{"compound": "AlScGe", "space_group": "Cmcm", "method": "r²SCAN", "mean interband ε2 from 800 to 2500 nm": 26}
{"compound": "NiTiAs", "space_group": "Pnma", "method": "r²SCAN", "mean interband ε2 from 800 to 2500 nm": 28}
{"compound": "CuRu4Sc5", "space_group": "P4/mmm", "method": "r²SCAN", "mean interband ε2 from 800 to 2500 nm": 23}
{"compound": "Sn2Co3Se2", "space_group": "R-3m", "method": "r²SCAN", "mean interband ε2 from 800 to 2500 nm": 20}